Ni3Cu2 (10-11) in R-3m, No. 166, 6.4 Å thick film
functional: optB88-vdW
electronic DOS in a window of about ±0.2 eV centered on the Fermi energy: 1.230 states/eV per atom
spin polarisation of the electronic states near the Fermi level: -70.43 %
highest spin moment of any atom: 0.684 μ_B

Au3Sn4 in C2/m, (100) surface, 11.3 Å film
functional: HSEsol
calculated band gap: 0.00 eV